formula, symmetry, system, functional, result
La2WO6, "C2/m, no. 12", -, PET-OMat-S (machine-learned potential), bulk modulus B0 109 GPa
La4RhAg3, "Pmm2, no. 25", biaxially strained by -1.5% in the (100) plane, HSE06, density of states N(E) averaged over approximately EF ± 0.2 eV 0.654 states/eV per atom; E_strain 2.412 meV per atom; average of the two in-plane principal stresses (tension taken as positive) -0.946 GPa
Pb6SSeTe4, "Cm, no. 8", -, evGW0@PBEsol, calculated min. direct gap 0.889 eV
CrPt4Ag3, "I4/mmm, no. 139", -, r2SCAN, magnetic moment 0.42 Bohr magnetons per atom
Hf2Ge, "I4/mcm, no. 140", uniaxially strained by +3% along [110], r2SCAN+D3(BJ)+SOC, density of states N(E) averaged over approximately EF ± 0.2 eV 0.375 states/eV per atom; longitudinal stress in uniaxial tension (+) or compression (−) 6.287 GPa
TaRuFeIn, "F-43m, no. 216", -, HSE12s, calculated min. direct gap 1.889 eV; GH 138.2 GPa; VRH Young's modulus 344.3 GPa; C11 375.1 GPa; C12 151.0 GPa; C44 159.0 GPa
Fe3Al2B2, "Cmmm, no. 65", -, MACE-MPA-0 (machine-learned potential), volume 9.6 A^3/atom
Pt3Cu3Al2, "Pmmm, no. 47", -, PBEsol, "density of states N(E) averaged over approximately EF ± 0.2 eV 0.234 states/eV per atom; GH 83.68 GPa; VRH Young's modulus 220.6 GPa; Hill-averaged Poisson ratio 0.318; speed of sound (longitudinal, polycrystalline) 4.918 km/s; vt (polycrystal) 2.540 km/s"
Sc2TaNbO8, "Pnc2, no. 30", P = 12 GPa, r2SCAN, longest O–X distance (X = first-shell neighbor) 2.112 angstrom; volume strain εV -4.957 %
zinc-blende SnGe, -, -, AM05, density of states N(E) averaged over approximately EF ± 0.2 eV 0.042 states/eV per atom
Zr2Co3Ni, "R-3m, no. 166", biaxially strained by +1.5% in the (10-10) plane, r2SCAN, volume 13.7 A^3/atom
MgInSnBi, "P4mm, no. 99", -, TM, volume 25.7 A^3/atom